First-principles data

Q: What does HSE06-D3(BJ) on r2SCAN+rVV10 geometries give for a lone H2 molecule on a substrate-free, pristine SiO2 sheet with the hexagonal bilayer structure (noncovalently adsorbed)?
A: The computed band gap at Γ for a periodic sheet of 84 atoms is 7.35 eV.

Task: estimate the r2SCAN-D4/SMD//B3LYP-D4 result for the aqueous cleavage of the Sc-O bond of ScF2(H2O)-OSc(OH)2(H2O) (a cluster model of Sc2O3) by acid hydrolysis with H3O⁺ (3 further explicit waters, etchant at 1 mol/L, hydrolysis) (remark: this method missed its lab check; the change with temperature is unreliable; the metal has fewer neighbors than in many solids, so may react far more easily than its film; the metal may hold too few waters; ωB97M-V's barriers on metals are below measured ones; forms with a further bridge, which can be much lower, were left out).
Answer: log10 k (Eyring, per bond, k in s⁻¹, 80 °C, 1 M etchant) 5.6 and log10 k (Eyring, per bond, k in s⁻¹, 160 °C, 1 M etchant) 6.6

Task: estimate the r2SCAN+rVV10 result for the etch step (*Ge)(*GeH)2GeH + HBr(g) → (*Ge)(*GeH)2GeBr + H2(g) (HBr replacing H) on Ge(110) with a monolayer of H (one on each outermost Ge atom) (computational cell spanning 1.36 nm² in the surface plane).
Answer: Ge-Br distance at the transition state (a bond that the reaction forms) 2.95 Å, H-H distance at the transition state (a bond that the reaction forms) 0.85 Å, bromine–hydrogen separation in the transition state for the bond that breaks 1.97 Å, germanium–hydrogen separation in the transition state for the bond that breaks 1.93 Å and lower bound on the wavenumber of the unstable (imaginary) mode at the TS 747 cm-1

Q: What does B2GP-PLYP-D3(BJ)//ωB97X-D3(BJ) give for gas-phase dissociative attachment (e + Ru(CO)4(NH3) → NH3 + Ru(CO)4⁻) (remark: not checked against measurements)?
A: The thermochemical reaction threshold ΔE(0 K) is -1.04 eV.

Task: estimate the r2SCAN on rescaled PBEsol geometries result for a free-standing (111) nanofilm (thickness 1.22 nm) of intermetallic CoAl (space group Pm-3m, cubic) (15 atomic layers, Al-terminated on both sides, T = 300 K, transport along [1-21]) (remark: not checked against measurements).
Answer: ballistic-limit G/W 8.82 G₀/nm, area-normalized ballistic conductance 0.559 ×10¹⁵ S/m², (G_bal/A)/(G_bal/A)_bulk 1.45 and CRTA conductivity divided by the bulk value at identical τ 1.07

Task: estimate the r2SCAN + Boltzmann transport result for Os2Al3-type Ru2Al3(110) with one adsorbed F atom per cell (155 Å² surface cell) (remark: this method missed its lab check on pure metals).
Answer: diffusivity of surface scattering, 1 - p (0 if perfectly specular) 0.550, direction-averaged (ρ − ρ_bulk)·d per surface of a thick film 28.00 μΩ cm nm, thickness-normalized surface resistivity contribution, Δρ·t per surface, thick film, [1-10] current direction 19.81 μΩ cm nm, thickness-normalized surface resistivity contribution, Δρ·t per surface, thick film, [001] current direction 36.17 μΩ cm nm, diffuse scattering cross-section per defect, σ_diff 20.4 Å² and defect contribution to resistivity times film thickness, relative to the clean surface and normalized to 1 defect/nm² 10.38 μΩ cm nm

Task: estimate the scalar-relativistic LDA result for an isolated Na⁰–La⁰ atom pair (lowest unrestricted SCF solution located) (remark: unlike r2SCAN's).
Answer: difference between the numbers of majority- and minority-spin electrons at 0.5 Å 0.00, difference between the numbers of majority- and minority-spin electrons at 0.8 Å 2, difference between the numbers of majority- and minority-spin electrons at 0.9 Å 2, difference between the numbers of majority- and minority-spin electrons at 1 Å 2 and difference between the numbers of majority- and minority-spin electrons at 1.1 Å 2

Q: What does HSE06 on r2SCAN+rVV10 geometries give for polar orthorhombic (Pca21) HfO2 with Y on 3.12% of the cation sites and Ta on 3.12% of the cation sites (zero pressure, one Hf30YTaO64 SQS) (remark: not checked against measurements)?
A: The computed E_gap (counting any defect levels) is 5.36 eV.